{"formula": "triclinic CuWO4", "sg": "P-1, #2", "case": "(001)-oriented surface, top layer O, then CuO", "xc": "r²SCAN", "surface formation energy [J/m^2]": 0.44}
{"formula": "Sr4As2O", "sg": "I4/mmm, #139", "case": "(103)-oriented surface, top layer a half layer of Sr, then As", "xc": "r2SCAN+rVV10", "bulk CBM minus lowest unoccupied surface-state energy [eV]": 0.74, "tensile surface stress τ averaged over in-plane directions [N/m]": 0.1}